Computed values

With GGA-PBEsol, we obtain for the (010) surface of Zr2CSi (Pmc21) (15.1 Å film) a mean nearest-neighbour distance of 2.335 Å, a film thickness (nucleus to nucleus) of 13.87 Å and a minimum interatomic distance of 2.143 Å.
With GGA-PBE, we obtain for wurtzite GaP (11$\bar{2}$0) (7.8 Å film) a mean nearest-neighbour distance of 2.343 Å, a film thickness (nucleus to nucleus) of 6.187 Å and a minimum interatomic distance of 2.320 Å.